DFT results

| compound | space group | case | theory | remark | result |
|---|---|---|---|---|---|
| orthorhombic WZrPBr | No. 25 | - | GGA-PBE | - | density of states within about 0.2 eV of the Fermi level 0.326 states/eV per atom; mean Fermi velocity 4.924 10⁵ m/s |
| monoclinic W4SeS7 | No. 8 | (100) in-plane biaxial strain of -3%, no out-of-plane cell relaxation | r2SCAN+D3(BJ) | - | hole mass (harmonic mean over directions) 0.779 m_e; energy relative to the unstrained cell 34.73 meV/atom; mean in-plane stress, positive in tension -10.55 GPa |
| NaBiO3 | R3c | - | r2SCAN meta-GGA | - | lowest optical phonon at the zone centre (negative if imaginary) 151.1 cm⁻¹ |
| trigonal Cu3NiPt2 | No. 164 | - | GGA-PBEsol | - | net magnetic moment 0.14 μB/atom |
| rhombohedral BiSbSTe2 | No. 160 | - | optB88-vdW | - | lowest optical phonon at the zone centre (negative if imaginary) 39.01 cm⁻¹ |
| trigonal MoTi2N3 | No. 164 | external pressure of 20 GPa | MACE-MPA-0 (machine-learned potential) | - | volume 9.2 Å³/atom |
| monoclinic In2GeSiO7 | No. 8 | - | GGA-PBE | doubtful | hole mass (harmonic mean over directions) 1.732 m_e |
| hexagonal MgAg7 | No. 187 | - | RPBE | doubtful: it includes the strain energy of another functional's geometry | formation energy -0.02 eV/atom |